ScPdSn (P-62c, #190) | r2SCAN | magnetization M 0.00 μB per atom
BaPd2GeAs (I4/mmm, #139) | r2SCAN | magnetization M 0.00 μB per atom